First-principles data

| Compound | Case | Functional | Relaxation energy for hole capture in charge state -1 [eV] | 300 K emission peak width (FWHM) for capture of a VBM hole by the -1 charge state [eV] |
|---|---|---|---|---|
| moganite (SiO$_{2}$) | Cu interstitial defect | r2SCAN with HSE06 band edges | 1.41 | 0.79 |